Formula, Space group, Case, Functional, Remark, (V_alloy − V_host) per Bi atom [Å^3]
Cu, Fm-3m, "ordered alloy formed by replacing 1 out of every 16 Cu atoms with Bi, neutral Cu15Bi cell of symmetry Im-3m", r2SCAN, good to about 1 Å³, 16.4